Calculated properties

Task: estimate the HSEsol result for Zr2TeO6 [P21/c].
Answer: E$_f$ -2.77 eV atom⁻¹

Q: What does r²SCAN+U give for Ce$_7$Ni$_2$O$_{16}$ [I4/mmm, #139]?
A: The E$_f$ is -3.31 eV atom⁻¹.

Task: estimate the r2SCAN meta-GGA result for the N$_{10}$Sc$_2$Zr$_7$(1 0 $\bar{1}$) surface [C2/m, #12].
Answer: surface energy γ 1.40 J m⁻²

Task: estimate the r²SCAN+U result for CdNiO$_8$Pt$_3$ [R$\bar{3}$m, #166].
Answer: E$_f$ -0.88 eV atom⁻¹

Task: estimate the r²SCAN+U+rVV10 result for CuH$_3$MgO$_3$ [P2$_1$2$_1$2$_1$, #19].
Answer: E$_f$ -1.48 eV atom⁻¹

Task: estimate the RPA, on RPBE's structures result for the GaNi$_2$TcTi$_2$(11$\bar{2}$0) surface [P$\bar{3}$m1, #164] (sites: 2).
Answer: RPA adsorption energy of CO -1.61 eV

Task: estimate the r2SCAN meta-GGA result for the C$_2$N$_2$SrZr$_3$(0001) surface [R$\bar{3}$m, #166] (remark: on (0001), nearest to N and Sr).
Answer: r2SCAN activation energy for dissociation of adsorbed NH$_3$ 0.16 eV and r2SCAN TS energy for NH$_3$ dissociation relative to the gas-phase molecule and clean surface -0.77 eV

Q: What does r²SCAN+rVV10 give for PbS$_4$ [P4$_1$2$_1$2, #92]?
A: The net spin moment is 0.00 μB per atom.

Q: What does r2SCAN meta-GGA give for the AuHf$_2$(10$\bar{1}$0) surface [P6$_3$/mmc, #194]?
A: The surface energy γ is 1.45 J m⁻².

Task: estimate the r²SCAN+U result for Cu3Ti2Nb2O12 [Pn-3].
Answer: calculated VBM–CBM gap 1.82 eV

Task: estimate the r²SCAN+rVV10 result for AsCsS$_3$ [P2$_1$, #4].
Answer: E$_f$ -0.67 eV atom⁻¹

Q: What does revTPSS give for MoNTa [P4/nmm, #129]?
A: The net spin moment is 0.00 μB per atom.

Q: What does r2SCAN meta-GGA give for the AlB$_4$Fe$_4$(1 2 1) surface [Immm, #71]?
A: The workfunction is 4.90 eV.

Q: What does r²SCAN+rVV10 give for Cl$_6$Cu$_2$Ti [P$\bar{1}$, #2]?
A: The D$_{calc}$ is 3.42 g/cc, the decomposition energy (negative if stable) is -6 meV/atom and the cohesive energy (E$_{coh}$) is 3.68 eV atom⁻¹.

Task: estimate the r²SCAN+rVV10 result for the C$_4$RhY$_3$(1 1 1) surface [C2/m, #12].
Answer: surface energy γ 1.12 J m⁻²

Task: estimate the r2SCAN meta-GGA result for the (100) surface of Ni6TlInN2 [Fm-3m] (slab: large).
Answer: DFT-r2SCAN adsorption energy of atomic hydrogen -0.34 eV